Computed values

| Crystal | Symmetry | Functional | Net magnetic moment [μB/atom] |
|---|---|---|---|
| Pt2IrO6 | Pbcn | r2SCAN | 0.0 |